DFT results

Q: What does r2SCAN+rVV10 give for Na2HfCl6 in P2_12_12_1?
A: The density is 3.16 g/cm³ and the cohesive energy is 4.06 eV/atom.